DFT results

isotropic Eliashberg theory in r2SCAN predicts that N1 O1 Zr3 (R3̄) has a superconducting temperature by isotropic Eliashberg theory of 5.5 K.

isotropic Eliashberg theory in r2SCAN gives Mg2 Sr2 Zn15 (R3̄m) a superconducting temperature by isotropic Eliashberg theory of 0.8 K.

isotropic Eliashberg theory in r2SCAN predicts that N4 Sc3 Ti1 (Cmmm) (spin-orbit: if heavy) has a superconducting temperature by isotropic Eliashberg theory of 0.0 K.

isotropic Eliashberg theory in r2SCAN gives TiAl3-type HfGa₃ a superconducting temperature by isotropic Eliashberg theory of 0.0 K.

isotropic Eliashberg theory in PBEsol predicts that Nb1 Sn2 (Fddd) has a superconducting temperature by isotropic Eliashberg theory of 2.2 K. Experimentally, it has a superconducting temperature of 2.6 K.

isotropic Eliashberg theory in PBEsol predicts that TiNbB2 (Amm2) has a superconducting temperature by isotropic Eliashberg theory of 0.0 K.

isotropic Eliashberg theory in r2SCAN gives Mg2 O3 Sc1 (Immm) a superconducting temperature by isotropic Eliashberg theory of 0.5 K.

isotropic Eliashberg theory in r2SCAN gives Li1 Mg6 (R3̄) a superconducting temperature by isotropic Eliashberg theory of 0.0 K.